We ran DFT-r2SCAN on interstitial H (charge +1) in amorphous Ga-Zn oxide (Ga:Zn = 1:2) (remark: not checked against measurements; a learned potential made the glass; with the core hole its sign may differ; most sites include a lasting rearrangement of the glass) and found that its spread (1σ) of the initial-state O 1s BE shift among 27 sites, each the average over O within 4 Å of the defect not in hydroxyls, relative to the same atoms in the defect-free structure is 0.08 eV.
When interstitial H (charge -1) in a-InGaZnO4 obtained at a quenching rate of 3 K ps⁻¹ is calculated with DFT-r2SCAN (remark: not checked against measurements; a learned potential made the glass; with the core hole its sign may differ; most sites include a lasting rearrangement of the glass; most sites probably have a lower form), the 1σ dispersion of the initial-state O 1s binding energy shift among 31 sites, averaged per site over O within 4 Å of the defect, relative to the same atoms without the defect is 0.10 eV.